L12 Pt$_{3}$Ag (#221), Zr$_\text{Pt}$, 1 in 24
functional: HSEsol
density of states within about 0.4 eV of the Fermi level: 0.570 states/eV per atom

magnesium cadmium copper oxide MgCd$_{2}$CuO$_{4}$ (#65)
functional: SOGGA
remark: doubtful: the cell and its end members may not have kept one structure
energy of mixing from MgCd3O4 and MgCu3O4 in the Cmmm structure: 68.99 meV/atom

Sc$_{3}$PTe (#11), (010) surface plane, 7.8 Å film
functional: TM
remark: doubtful: it includes the strain energy of another functional's geometry
surface energy: 1.5 J/m²

intermetallic Fe$_{2}$RhAu (#139)
functional: MS-B86bl
remark: doubtful: it includes the strain energy of another functional's geometry
formation energy: -0.1 eV per atom

calcium copper platinum oxide CaCuPtO$_{4}$ (#74)
functional: WC
largest spin moment on one atom: 0.556 μB

intermetallic SrPt$_{2}$GaAl (#119), (100) surface plane, 8.4 Å film
functional: WC
density of states within about 0.2 eV of the Fermi level: 0.453 states/eV per atom

MoCu5 (P4/mmm), (110) surface, 3.6 Å film
functional: HSE06
density of states within about 0.2 eV of the Fermi level: 0.414 states/eV per atom

Nb6IrSn (Pm-3), Zn substituting for Sn, 1 in 4
functional: r²SCAN
lattice constant a: 5.200 Å
mean distance from the doped site to its 12 nearest neighbours: 2.886 Å
change in volume per atom: -1.065 %